With HSE06 on r2SCAN geometries, we obtain for an H atom (neighbours Zn at 1.68 Å (which has 3 O), Zn at 1.74 Å (4 O); nearest O at 2.38 and 2.44 Å) with the most spin in its sphere at an O vacancy holding two H (charge +1; as two H on metals; the missing O was bonded to 2 In and 2 Zn; nearest metals In at 2.0 Å, In at 2.2 Å, Zn at 2.2 Å, Zn at 2.3 Å and Ga at 3.4 Å) in InGaZnO<sub>4</sub> (amorphous, low density, 5.24 g/cm³) (remark: a learned potential made the glass; this form is never the stable one in HSE06) a ¹H a<sub>iso</sub> of 761 MHz, a principal hyperfine parameter A<sub>ii</sub> of ¹H (smallest in magnitude) of 759 MHz, a ¹H hyperfine interaction along the principal axis of second-strongest coupling of 760 MHz and a principal ¹H hyperfine coupling constant of greatest magnitude of 763 MHz.